Computed values

crystal & symmetry & case & theory & remark & result \\
\hline
TiN(111), with a full layer of O in the places of the next N, and H on one O in three & - & 3-hexyne adsorbed, 0.93 nm² cell & r²SCAN+rVV10 & not checked against measurements & energy change on adsorption of the intact molecule (negative if bound) -0.87 eV \\
dissociative electron ionisation of an isolated TaHCl3 molecule into TaHCl2⁺, atomic chlorine and 2 outgoing electrons & - & - & ωB97M-V//ωB97X-D3(BJ) & not checked against measurements & Eth (thermochemical, 0 K) 12.43 eV \\
gas-phase dissociative ionization e⁻ + MoCl4(OMe) → MoCl3(OMe) + Cl⁺ + 2 e⁻ & - & - & PBE0-D3(BJ)//ωB97X-D3(BJ) & not checked against measurements & Eth (thermochemical, 0 K) 15.35 eV \\
amorphous In-Ga-Zn oxide (In:Ga:Zn = 1:1:2) & - & O atom (of a hydroxyl; neighbours Zn at 2.13 Å (which has 4 O), In at 2.17 Å (5 O), In at 2.39 Å (5 O); H at 1.018 Å; 1.02 Å from the defect) at interstitial H (charge +1; as a hydroxyl; nearest metals In at 2.5 Å, Zn at 2.5 Å, In at 2.7 Å, In at 2.7 Å and Zn at 2.7 Å) & r²SCAN ΔSCF & a learned potential made the glass; without the cell's charged background, about 0.2 eV higher per unit of positive charge & O 1s core-level binding energy shift relative to the O average in the defect-free film 1.39 eV \\
clean (0001) facet of Ru & - & tetrakis(ethylmethylamido)hafnium adsorbed on a full inhibitor layer of butanal (bound by butanal → C4H7O* + ½ H2; 3.8 per nm²), supercell area 1.57 nm², p_gas = 10 Pa & transition-state theory on optB88-vdW//r²SCAN+rVV10 & not checked against measurements; with estimated vibrations & log₁₀ of the equilibrium fractional surface coverage of the undissociated molecule at 250 °C, reactions excluded -7.4 \\
fluorinated monoclinic HfO2(-111) surface (18.3 F/nm²) & - & surface Hf atom (bonded to 4 F and 4 O; 2.2 Å below the adsorbate-free surface's top heavy atom) beside intact adsorbed Mo(CO)6, at a coverage of 0.76/nm² & r²SCAN on r²SCAN+rVV10 geometries & the surface is metastable, as it has a lower form; a bond of the surface opens & ground-state partial charge on Hf from Bader analysis 2.73 e \\
MoH2Cp adsorbed on Si-terminated Mo5Si3(110) & - & - & RPBE//rev-vdW-DF2 & the same calculation in rev-vdW-DF2 missed its lab check & reaction energy of formation from solid molybdenum, gaseous CH4 and gaseous H2 5.03 eV \\
LaF3(0001) & - & reaction La* + F* + Al(CH3)3(g) → La(CH3)* + AlF(CH3)2(g) at a top La atom (originally bonded to 9 F), lateral cell area of 1.33 nm² & HSE06-D3(BJ)//r²SCAN+rVV10 & not checked against measurements & reaction energy of the ligand's uptake 0.84 eV \\
amorphous InGaZnO_x (In/Ga/Zn molar ratio 1/3/6) & - & O atom (bonded to 4 Zn; 3.35 Å from the defect) at an O vacancy (charge 0; the missing O was bonded to 1 Ga and 2 Zn; nearest metals Ga at 1.5 Å, Zn at 1.6 Å, Zn at 2.6 Å, Ga at 2.9 Å and Zn at 3.7 Å) & r²SCAN & not checked against measurements; a learned potential made the glass; includes a lasting rearrangement of the glass; with the core hole its sign may differ & initial-state ΔBE(O 1s) vs. the O mean in the defect-free film -0.11 eV; initial-state O 1s core-level binding energy shift relative to the same atom in the defect-free structure -0.10 eV \\
aqueous [Au(C5H7O2)(H2O)] & - & linear, singlet, ligand bound by 1 C; ligand, in any protonation state: acetylacetonate & ωB97M-V/SMD//B3LYP-D4 with no outer waters & - & Wiberg bond order between gold and the coordinating carbon of the ligand 0.52; Au–OH2 Wiberg bond index 0.22 \\
wurtzite AlN & #186 & aluminum–nitrogen divacancy, charge -1, spin 1/2, about Cs symmetry, nucleus: N with 4 Al at 1.85 to 1.91 Å, 1.85 Å from the atom with the most spin, mean of 2 alike, the higher in isotropic coupling's size of 2 such & DD-PBE0 on HSE06 geometries & - & a_iso(¹⁴N) 7.39 MHz; axial part b of the ¹⁴N hyperfine interaction (A∥ = a_iso + 2b) 1.78 MHz; ¹⁴N quadrupole coupling constant e²qQ/h 0.33 MHz; site spin magnetisation (Voronoi-cell integration) 0.036 electrons \\
amorphous InGaZnO_x (In/Ga/Zn molar ratio 2/1/2) & - & O atom (bonded to 1 In, 1 Ga and 1 Zn; 1.82 Å from the defect) at an O vacancy holding two H (charge +2; as one H on metal and a hydroxyl; the missing O was bonded to 1 In, 1 Ga and 2 Zn; nearest metals Zn at 1.8 Å, Zn at 2.0 Å, Ga at 2.2 Å, In at 2.9 Å and Zn at 3.3 Å) & HSE06 on r²SCAN geometries & such values missed their lab check; a learned potential made the glass & C_Q(¹⁷O) 3.83 MHz \\
amorphous Si3N4 with surface densities of 4.3 NH2 and 4.3 NH per nm² & - & reaction [C2F3O2]* + Mo(CO)6 → [C2F3O2]Mo(CO)5* + CO at a full inhibitor layer of CF3COOH (bound by CF3COOH + NH2* → C2O2F3* + NH3; 3.4 per nm²), less one molecule per cell,, supercell area 1.16 nm², p_gas = 10 Pa & transition-state theory on rev-vdW-DF2//r²SCAN+rVV10 & not checked against measurements; its edge-sharing tetrahedra may be unusually reactive; one patch of a glass that a learned potential made; the slab has a lower form; with estimated vibrations & kB T² d ln k/dT for the reaction from the adsorbed state at 250 °C 1.49 eV; log k (base 10, k in s⁻¹) for the surface reaction from the adsorbed state at 250 °C -1.5; base-10 logarithm of the reverse rate coefficient in s⁻¹ at 250 °C 8.1; log10 of the reaction probability per surface collision at 250 °C -13.9 \\
bare W(110) versus amorphous SiO2 with 4.1 OH per nm² & - & initial uptake of Hf(NO3)4 after the inhibitor acetylacetone (enol) (100 Pa; a full layer wherever it stays), precursor at 10 Pa & transition-state theory on r²SCAN+rVV10 (no better than guessing on published processes) & this method missed its lab check on sticking probabilities; first steps on ideal surfaces, not a film's selectivity; one patch of a glass that a learned potential made; the slab has a lower form; this approach missed its lab check on selectivity; uptake on W(110) may be too high & log10 uptake rate on W(110) minus log10 uptake rate on SiO2 at 250 °C 2.6; log10 uptake rate on W(110) minus log10 uptake rate on SiO2 at 350 °C 3.2 \\
gaseous ZnMe(SiH3) & - & name: methyl(silyl)zinc & ωB97M-V//ωB97X-D3(BJ) & - & C(2p) character of the hole left by vertical ionisation 39 %; Si(3p) character of the hole left by vertical ionisation 39 %; H(1s) character of the hole left by vertical ionisation 5 %; Si(3s) character of the hole left by vertical ionisation 5 %; weight of the vertical-ionisation hole orbital outside the span of the occupied free-atom shells 8 %; hole-orbital RMS radius (vertical ionisation) 2.2 Å \\
an isolated pair of neutral Xe and Tl atoms & - & lowest electronic state found, head-on collision, by centre-of-mass energy & scalar-relativistic r²SCAN & not checked against measurements & turning-point distance for a collision energy of 300 eV 1.055 Å; turning-point distance for a collision energy of 1000 eV 0.789 Å; turning-point distance for a collision energy of 3000 eV 0.578 Å \\